First-principles data

DFT (r2SCAN) predicts that the (11-20) surface of BaOsCoO6 (barium osmium cobalt oxide) (space group P312, no. 149) (5.1 Å film) has a largest spin moment on one atom of 2.624 μB.
DFT (r2SCAN) predicts that V4Mo5 intermetallic (space group C2/m, no. 12) has a formation energy of -0.14 eV per atom.